DFT results

compound  space group  case  method  remark  result
wurtzite AlN  P63mc  S on N's site next to Si on Al's site, charge 0  r²SCAN  such values missed their lab check  initial-state N 1s binding-energy shift from the perfect crystal (mean over 2 atoms 2.1 Å from the defect's centre, the lower in value of 2 sorts there) 0.08 eV; initial-state N 1s binding-energy shift from the perfect crystal (one atom 2.1 Å from the defect's centre, the higher in value of 2 sorts there) 0.45 eV; initial-state N 1s binding-energy shift from the perfect crystal (one atom 3.0 Å from the defect's centre) -0.07 eV; initial-state N 1s binding-energy shift from the perfect crystal (one atom 4.2 Å from the defect's centre, the lower in value of 2 sorts there) -0.61 eV; initial-state N 1s binding-energy shift from the perfect crystal (mean over 2 atoms 4.2 Å from the defect's centre, the higher in value of 2 sorts there) -0.24 eV
ZrSiO4  I41/amd  F on O's site next to La on Zr's site, in its lowest form at each charge  HSE  the supercell may bias an open shell's anisotropy; not checked against measurements  transition level above the valence band top at a hydrostatic volume change of -1.5% (+1/0) 0.240 eV; transition level above the valence band top at a hydrostatic volume change of +1.5% (+1/0) 0.281 eV; transition level above the valence band top at -2% biaxial strain in the (001) plane (+1/0) 0.319 eV; transition level above the valence band top at +2% biaxial strain in the (001) plane (+1/0) 0.202 eV; transition level above the valence band top at -1% strain under uniaxial stress along [100] in the most favourable orientation (+1/0) 0.289 eV; transition level above the valence band top at +1% strain under uniaxial stress along [100] in the most favourable orientation (+1/0) 0.263 eV
product complex (PC) for the abstraction CoH(PF3)4(g) + OH(g) → Co(PF3)4(g) + H2O(g)  -  doublet state  ωB97M-V//ωB97X-D3(BJ)  not checked against measurements  enthalpy at 298 K relative to the separated reactants -236.7 kJ/mol
0.5 ML O(3-fold hollow)/Mo(110)-(2×1)  -  O atom (bonded to C and Si; one of 2 alike) of intact adsorbed Si(OEt)4, adsorbate coverage of 0.89 per nm²  r2SCAN ΔSCF on r2SCAN+rVV10 geometries  not checked against measurements; at best metastable, as a reacted form is lower  initial-state part of the O 1s shift (relative to O bonded to C and Si in gaseous Si(OEt)4, after adding the adsorbate-free surface's work function) 1.58 eV
the reaction Ti(C6H6)2* → Ti(cyclo[CCHCHCHCHCH])(C6H6)* + H* on Si-terminated C54-TiSi2(111) precovered with 5.5 I per nm²  -  1.82 nm² cell  r2SCAN+rVV10//rev-vdW-DF2  the same calculation in rev-vdW-DF2 missed its lab check on clean surfaces' barriers; the barrier may be too low, as DFT didn't follow the whole path  activation barrier from the adsorbed reactant 0.98 eV
4H-carborundum  -  Mg-O pair (Mg_Si–O_C), most stable geometry for each charge state  HSE  not checked against measurements  relaxation volume (charge +1, Fermi level at the valence band top) 4.3 Å³; relaxation volume (charge +1, Fermi level at the conduction band bottom) 4.6 Å³; slope of the formation energy with tensile biaxial strain in the (001) plane (charge +1, Fermi level at the valence band top) -153 meV/%; slope of the formation energy with tensile strain under uniaxial stress along [100] (charge +1, Fermi level at the valence band top, minimum over orientations) -89 meV/%; slope of the formation energy with tensile strain under uniaxial stress along [100] (charge +1, Fermi level at the valence band top, maximum over orientations) -16 meV/%
amorphous phase of Si4O5N2  -  reaction Si-N + HBr → Si-Br + H-N of one molecule with one Si-N bond, at one 1.75 Å bond picked for a low product, with the attacked Si bonded to 2 O and 2 N, and the leaving N to 3 Si at angles of 88° and 137° to the bond, with the molecule beside it, before it reacts  r2SCAN+rVV10  a learned potential made the glass  distance from the attacked Si to the leaving N 1.75 Å; distance from the attacked Si to the molecule's Br 3.93 Å; distance from the molecule's Br to the transferred H 1.45 Å; distance from the leaving N to the transferred H 4.11 Å
ZrN (zirconium(III) nitride)  Fm-3m, #225  S_i migration, in its equilibrium configuration S kicks out a host N atom and occupies its site  r2SCAN+rVV10 + harmonic transition-state theory on rescaled r2SCAN geometries and vibrations  not checked against measurements; the lowest interstitial has a host atom off its site, which may take a high barrier to reach; in the undisturbed crystal it would dissolve less, bind to vacancies much more strongly and perhaps move faster; the small cell strains the interstitial, raising its energy; the small cell strains the saddle, raising its energy; a lower path may have been missed; most of the impurity would be trapped at vacancies, so a measured diffusivity would be lower  log10 of the diffusivity in m²/s (100 °C) -54.2; log10 of the diffusivity in m²/s (400 °C) -33.4; log10 of the diffusivity in m²/s (800 °C) -23.7; activation energy of diffusion (Arrhenius slope at 400 °C) 3.46 eV; log10 of the diffusion prefactor D0 in m²/s (400 °C) -7.4
gas-phase dissociative electron attachment e⁻ + W(O)Et4 → W(O)Et3 + C2H5⁻  -  -  r2SCAN-D4//ωB97X-D3(BJ)  not checked against measurements  thermochemical threshold energy at 0 K 2.15 eV
near-interface Si vacancy in Si2N2O/Si(001)  -  3.5 Å into the Si from interface 1, at a site bonded to 4 Si  HSE  one site in one model; this method missed its lab check  isotropic Si-29 hyperfine coupling of the atom with the most spin (charge state -3) -492.5 MHz
wurtzite-type ZnS with cadmium substituted on 50% of the cation sites  -  zero pressure, one Zn24Cd24S48 SQS, single-domain state  HSE  not checked against measurements  piezoelectric constant d33,f of a clamped film (along c) 2.57 pm/V
HfZrO4  Pc  Sb on Hf's site, net spin 0 μB at charge +1 and 1 μB at charge 0  HISS  one charge is never the lowest (negative U); such values missed their lab check  vertical emission energy if radiative (electron capture at charge +1) 0.36 eV; vertical photoionization energy (electron release from charge 0) 3.87 eV
ordered Ga0.25Al0.75P  P-43m, #215  Pd substitutional on Al (Pd_Al), ordered phase of the alloy  DD-RSH-CAM  -  lowest stable charge -2 e
H3O⁺-mediated Al–N bond hydrolysis in Al(OH)F(H2O)–NHAl(OH)2(H2O) (AlN cluster model) in aqueous solution  -  hydrolytic pathway, 1 M etchant, 3 added explicit waters  LC-ωPBE-D3(BJ)/SMD//B3LYP-D4  this method missed its lab check; the change with temperature is unreliable; the metal has fewer neighbors than in many solids, so may react far more easily than its film; the metal may hold too few waters; ωB97M-V's barriers on metals are below measured ones; forms with a further bridge, which can be much lower, were left out  log10 of the Eyring rate per bond in s⁻¹ (80 °C, 1 mol/L of etchant) 1.7; log10 of the Eyring rate per bond in s⁻¹ (160 °C, 1 mol/L of etchant) 3.7
Cu substituting for Al at the coincidence interface of NiAl(110) with Si-terminated 3C-SiC(111)  -  most stable site, one solute atom per 1.16 nm², matched at 10:14 surface cells, rotated by 10.9°, SiC strained by 1.4% and -0.6%  r²SCAN  an idealized interface, with no sites tried inside the SiC  Voronoi volume of the Cu solute 13.2 Å³
near-interface As dangling bond with two As-Ga back bonds in Al2O3/As-terminated GaAs(001)  -  0.7 Å into the GaAs from interface 1, the upper As-terminated (001) face of GaAs against Al2O3, total charge 0, reaction: among the atoms of As-H + HF, a step that breaks As-H and F-H and forms As-As and H-H  r²SCAN  one path at one site in one model; a more direct path may be much lower; a doubtful saddle; no saddle lies above both ends; not checked against measurements  energy of the transition state relative to the neutral passivated site alone and HF in the gas -0.30 eV
zinc-blende ZnS(110) at 1 ML H2S (one per top Zn), a third of it split into SH and H  -  Cl atom (in Cl4Hf; bonded to Hf, and to Zn of the surface) of reacted HfCl4 (turned into Cl4H2HfS (with H2S from the slab, on S and Zn)), adsorbate coverage of 0.82 per nm²  HSE06 ΔSCF on r2SCAN+rVV10 geometries  not checked against measurements; the surface is metastable, as it has a lower form; other products may be lower  core-level Cl 2p3/2 binding-energy shift (relative to Cl bonded to Hf in gaseous HfCl4) -2.54 eV
bare (-111) surface of monoclinic HfO2  -  reaction SiH4 → SiH3* + H* (dissociative adsorption), computational cell spanning 1.31 nm^2  transition-state theory on HSE06-D3(BJ)//r2SCAN+rVV10  r2SCAN+rVV10 missed its lab check on barriers; a higher saddle may lie on the way  log10 of the rate constant of crossing the barrier in s⁻¹ (from the adsorbed state, 100 °C) 11.2; log10 of the rate constant of crossing the barrier in s⁻¹ (from the adsorbed state, 200 °C) 11.7; log10 of the rate constant of crossing the barrier in s⁻¹ (from the adsorbed state, 300 °C) 12.0; log10 of the rate constant of crossing the barrier in s⁻¹ (from the adsorbed state, 400 °C) 12.2
zinc-blende gallium monoarsenide  F-43m, #216  N-H pair (N_As–H_i), charge 0, spin 1/2, about C3v symmetry, nucleus: Ga with 4 As at 2.44 to 2.45 Å, 3.9 Å from the atom with the most spin, mean of 3 alike  r2SCAN on HSE06 geometries  the isotropic part lacks core polarization; in a test radical the isotropic part was over 25% off the all-electron value  isotropic ⁶⁹Ga hyperfine coupling a 126 MHz; axial ⁶⁹Ga hyperfine coupling b (A∥ = a + 2b) 6.06 MHz
the reaction Ni(PF3)4(g) + Si2Cl6(g) + 3 H2(g) → NiSi2(s) + 4 PF3(g) + 6 HCl(g)  -  -  RPBE//rev-vdW-DF2  this method missed its lab check, putting depositions too far uphill  reaction free energy with each gas at 1 bar (200 °C) 0.49 eV; reaction free energy with each gas at 1 bar (300 °C) -0.29 eV
elemental silicon-I  -  Sn-Ni pair (Sn_Si–Ni_i), charge +1, spin 1/2, about Cs symmetry, nucleus: Ni with 5 Si at 2.26 to 2.38 Å and 1 Sn at 2.52 Å, part of the defect and with the most spin  HSE  transition-metal guests' couplings missed their lab check; sensitive to the k-mesh; much of the isotropic part may be the PAW potential's error; the orbital term is left out, and may be large  principal ⁶¹Ni hyperfine value (smallest in size) 3.74 MHz; principal ⁶¹Ni hyperfine value (middle in size) 3.78 MHz; principal ⁶¹Ni hyperfine value (largest in size) 138 MHz; core-polarization part of the isotropic ⁶¹Ni hyperfine coupling 45.1 MHz
initially bare GaN(10-10), after replacing 6.1 N per nm² by 3 F each  -  reaction N(surface) + 3/2 F2(g) → 3 F(surface) + 1/2 N2(g), in-plane supercell area: 0.99 nm2  RPBE//r2SCAN+rVV10  not checked against measurements; a rebuilt layer, which a real surface needn't reach  mean reaction energy (from zero up to this coverage) -9.69 eV
one oxygen atom introduced into the amorphous Ru50Ti50 structure  -  averaged over cells, tunneling neglected  RPBE + harmonic transition-state theory on rescaled r2SCAN geometries and vibrations  not checked against measurements; for H in metallic glasses such barriers are mostly above the measured ones; a learned potential made the glass; may be off by several orders of magnitude  log10 of the diffusivity in m²/s (25 °C) -35.4; log10 of the diffusivity in m²/s (100 °C) -29.6; log10 of the diffusivity in m²/s (400 °C) -19.4
amorphous indium-zinc oxide (1:1 In:Zn)  -  Zn atom (bonded to 4 O at 1.87 to 2.19 Å), no defects, quench #6  r2SCAN with semicore states  such values missed their lab check; a learned potential made the glass  quadrupole coupling C_Q of ⁶⁷Zn 28.4 MHz